First-principles data

Crystal & Case & Method & Remark & Relative decrease in lattice thermal conductivity κ$_{L}$ at 300 K [%] & Additional thermal resistivity at 300 K [m K/kW] \\
\hline
3C-silicon carbide & Cd dopant on a C site, charge +1, 3 unpaired electrons, no free-carrier scattering, 1e20 defects/cm³ & HSE06 (partly with r2SCAN force constants) + T-matrix and Boltzmann transport & the same calculation in r2SCAN missed its lab check on dopants that give free carriers; the defect's scattering is probably a little low; leaves out scattering by the defect's spin or reorientation; may not be converged in the phonon mesh; from a small supercell, whose images affect the defect strongly & 66 & 3.6 \\